Calculated properties

Calculations on CdPb7Sn24Te32 in R3m with HSEsol yield an energy of formation of -0.32 eV per atom.
With HSE06, we obtain for ordered ZnSnAs1.5P0.5 in C2 a theoretical band gap of 0.98 eV.
With revTPSS, we obtain for Co2Dy2Ga in Immm an energy of formation of -0.39 eV per atom.
Calculations on Ag8BrIn8Se8Te7 in C2 with HSEsol yield a net moment of 0.00 μB per atom.
With r2SCAN, we obtain for the (111) surface of TcFe8 in Fmmm a surface energy of 2.58 J/m².
Calculations on ordered In0.5GaAl0.5O3 in Pna2_1 with HSE06 yield a theoretical least direct gap of 4.23 eV and a theoretical band gap with spin-orbit coupling of 4.23 eV.
Calculations on CrFO in Pmmn (scheme: MBD-FI, parts: layers) with HSE06+MBD-FI (on r²SCAN+rVV10's structures) yield an exfoliation energy in HSE06+MBD-FI of 21.9 meV/Å².
Calculations on 1T-TaTe2 in P-3m1 with r²SCAN+D4 yield a density of 8.70 g/cm³ and a states at Fermi level of 0.60 per eV per atom. In experiments on TaTe2 (C2/m), the density is 9.4 g/cm³.
With HSE06, we obtain for HoAuS2 in P3m1 (remark: 4f levels left out) a theoretical band gap of 1.83 eV.
Calculations on GaOSc3 in Pm-3m with r2SCAN yield a net moment of 0.00 μB per atom.
With r²SCAN+rVV10, we obtain for SbSc2Te in R-3m a net moment of 0.00 μB per atom.
With HSE06, we obtain for a neutral vacancy on the O sublattice in HgMoO4 in C2/c (O-rich) a defect formation energy of 2.72 eV.
With r²SCAN+rVV10, we obtain for F4MgSr in Cmc2_1 a density of 3.99 g/cm³, an energy above competing phases of 16 meV/atom and a cohesive energy of 5.27 eV/atom. When F4MgSr (Cmcm) is measured, the density is 3.9 g/cm³ (X-ray density, X-ray powder diffraction).
With r2SCAN, we obtain for ScCrC2 in P63/mmc an energy of formation of -0.39 eV per atom.
Calculations on GaKTe2 in Fdd2 with HSE06 yield a theoretical band gap of 2.31 eV.
Calculations on CuInMg2S4 in Pmn2_1 with r²SCAN+rVV10 yield an energy of formation of -1.12 eV per atom.